{"compound": "CsKCr4As4", "space_group": "C2/m", "system": "at 1 GPa", "method": "PET-OMat-S (machine-learned potential)", "V/N [Å³/atom]": 20.6}